Computed values

formula; space group; system; theory; remark; result
MgCs2Cl4; I4/mmm, No. 139; (100) facet, film thickness 10.1 Å; N12-SX; -; electron affinity (EA) 1.1 eV
Al2In6P7Sb; R3m, No. 160; Sn-on-In substitution (site 2 of 6), 1 in every 18 substituted; r2SCAN+rVV10; doubtful: it includes the strain energy of another functional's geometry; substitutional energy 1.6 eV
AgLiC2; P-6m2, No. 187; (11-20) facet, film thickness 3.8 Å; DFT-r2SCAN; -; theoretical band gap 3.0 eV
TlSe-type In0.5Ga0.5Se; -; Sn-on-Ga substitution, 1 in every 8 substituted; r2SCAN+SOC; -; electronic density of states near the Fermi level (within about 0.4 eV) 0.065 states/eV per atom
WTaSi; Ima2, No. 46; -; vdW-DF-cx; -; theoretical band gap 0.0 eV
Pt2TiS2Se4; P-3m1, No. 164; neutral Ti on the Pt site, cell size N_atoms = 36; rVV10; doubtful: the average over energy may be far from the value at the Fermi level itself, and can even change the other way; electronic density of states near the Fermi level (within about 0.4 eV) 0.457 states/eV per atom
SrFeO2Cl; C2/m; -; DFT-PBEsol; not the ground state; frequency of the lowest Γ-point optical mode (negative values denote imaginary frequencies) 75.90 cm-1
ordered Cd0.75Hg0.25Te; Amm2, No. 38; -; DFT-PBEsol; -; mean nearest-neighbour (NN) distance of mercury for a coordination number of 4 2.829 Å
InNaSeTe; Cc, No. 9; Sb-on-Te substitution, 1 in every 8 substituted; DFT-PBEsol; -; substitutional energy 1.5 eV
Cu3SrGe2; C2/m, No. 12; (100) facet, film thickness 14.2 Å; BEEF-vdW; -; WF 3.8 eV
RuZr5; P4/mmm, No. 123; -; r2SCAN+D3(BJ); -; volume per atom 21 Å³/atom
Rh3Cu; R-3m; (11-20) surface, 13.3 Å film; BEEF-vdW; doubtful: it includes the strain energy of another functional's geometry; specific surface energy 2.2 J/m2
Cu2SnSSe2; Cmc21; -; r2SCAN+D3(BJ)-ATM; -; ΔE_f -0.4 eV/atom
FeCo2B; Pnma; (010) surface, 16.3 Å film; DFT-PBEsol; -; specific surface energy 3.3 J/m2
AlGa3AsSb3; P1, No. 1; neutral Ga vacancy defect (site 1 of 3), supercell size: 32 atoms, reference: pure elements; PET-OMat-S (machine-learned potential); -; E_form 2.2 eV
Al3CoRu2; P4/mmm, No. 123; neutral Ru vacancy defect, cell size N_atoms = 24; DFT (LDA); -; electronic density of states near the Fermi level (within about 0.4 eV) 0.625 states/eV per atom
ordered GaP0.75Sb0.25; Cm, No. 8; -; DFT-HSE06; -; theoretical band gap 1.0 eV
In5TaTi6; Cmmm, No. 65; -; r2SCAN+D3(BJ); -; ΔE_f -0.2 eV/atom
V2TaN; C2/m, No. 12; (001) facet, film thickness 11.2 Å; DFT-r2SCAN; doubtful; specific surface energy 3.5 J/m2
Fe11Si5; Pm-3m, No. 221; Sb-on-Si substitution (site 2 of 3), 1 in every 10 substituted; optB86b-vdW; -; "electronic density of states near the Fermi level (within about 0.4 eV) 0.802 states/eV per atom; total spin moment m_s of the cell 25.25 μ_B; maximum local spin moment 2.579 μ_B"
Ag2Nb3Se6Te; Amm2; -; MACE-MPA-0 (machine-learned potential); -; ΔE_f -0.6 eV/atom
TiPo; P63/mmc, No. 194; (11-20) facet, film thickness 5.6 Å; DFT-r2SCAN; -; "⟨d_NN⟩ 2.758 Å; height difference between the highest and lowest nuclei in the film 4.306 Å; minimum atomic pair distance r_min 2.688 Å"
chalcopyrite InAgTe2; -; P-on-Ag substitution, P doping level: 12.5%; DFT-HSE06; -; theoretical E_LUMO − E_HOMO 0.477 eV
NbZrO4; C2/m, No. 12; (001) facet, film thickness 6.4 Å; r2SCAN+D3(BJ); doubtful: a missing or small moment may come from starting with too little spin, or none; WF 2.0 eV
Sn2NiCu2Au; C2/m, No. 12; (100) facet, film thickness 13.0 Å; r2SCAN+rVV10; -; specific surface energy 1.1 J/m2
Cr3WB4; Pc; -; SevenNet-0 (machine-learned potential); -; "G_VRH 85.66 GPa; E_VRH 234.8 GPa; highest zone-center phonon frequency of the computed cell 687.2 cm-1; mixing enthalpy with respect to I41/amd CrB and I41/amd WB 16.74 meV atom⁻¹; ν_VRH 0.370; polycrystalline longitudinal elastic wave velocity v_l 6.867 km s⁻¹"
BaSi2; P6/mmm, No. 191; (10-11) facet, film thickness 17.3 Å; r2SCAN+SOC; -; WF 3.1 eV
CaHgO2; P63/mmc; (11-20) surface, 8.9 Å film; DFT-r2SCAN; -; specific surface energy 0.7 J/m2
ordered WS0.5Se1.5; Imm2, No. 44; I-on-Se substitution (site 2 of 3), I doping level: 16.7%; HSE06+D3(BJ); -; "theoretical largest gap near E_F 0.783 eV; theoretical E_LUMO − E_HOMO 0.000 eV"
IrPdSi2; P21/m; (010) surface, 3.5 Å film; DFT-r2SCAN; -; WF 4.7 eV
IrMn3Ti4; Pmmm, No. 47; -; DFT-r2SCAN; doubtful; volume per atom 14 Å³/atom
PtCu2Al; F-43m; -; EAM (force field); -; volume per atom 13 Å³/atom